Computed values

formula & functional & result \\
\hline
ScSe(100) (Fm-3m) deposited on YGa2(10-11) (P6/mmm), lattice match 2 & r²SCAN+rVV10 & separation work 1.35 J/m2; shortest distance across the interface 2.75 Å; Φ(ScSe) − Φ(YGa2) -1.12 eV \\
La2Hf2O7(110) (Fd-3m) deposited on GeTe(11-20) (R3m) & r²SCAN+rVV10 & separation work 0.525 J/m2; shortest distance across the interface 1.85 Å; interfacial dipole energy -1.31 eV \\
Ga2O3(0001) (R-3c) deposited on GaSb(111)A (F-43m) & r²SCAN+rVV10 & separation work 0.832 J/m2; shortest distance across the interface 2.08 Å; interfacial dipole energy -0.375 eV \\
RbLuSe2(10-11) (R-3m) deposited on CuGaSe2(110) (I-42d) & r²SCAN+rVV10 & separation work 0.194 J/m2; shortest distance across the interface 3.36 Å; interfacial dipole energy -0.734 eV \\
YCu5(0001) (P6/mmm) deposited on CaF2(111) (Fm-3m) & r²SCAN+rVV10 & shortest distance across the interface 2.11 Å; interfacial dipole energy 0.473 eV \\
Ibam SiSe2(100) on Pmc21 AlGaN2(100) [wurtzite (11-20)] & r²SCAN+rVV10 with HSE06 band edges & valence band offset ΔEv (positive if lower in AlGaN2) -0.156 eV; conduction band offset ΔEc (positive if lower in AlGaN2) -1.89 eV \\
zinc blende CdS & HSE06 with spin-orbit coupling where it matters, at 300 K & valence-band DOS effective mass md* from HSE06 1.62 m_e \\
Nb4N5(001) (I4/m) deposited on AlN(10-10) (P63mc) & r²SCAN+rVV10 & shortest distance across the interface 1.90 Å; interfacial dipole energy -0.702 eV \\